{"compound": "SbTe2", "space_group": "P-3m1", "method": "optB86b-vdW", "area-normalized exfoliation energy [meV Å⁻²]": 27.5}
{"compound": "α-AuSe", "space_group": "C2/m", "method": "optB86b-vdW", "area-normalized exfoliation energy [meV Å⁻²]": 26.3}